Simulation summary

W₃Si₅C₈ (Pm, No. 6) by optB88-vdW → density of states within about 0.4 eV of the Fermi level 0.362 states/eV per atom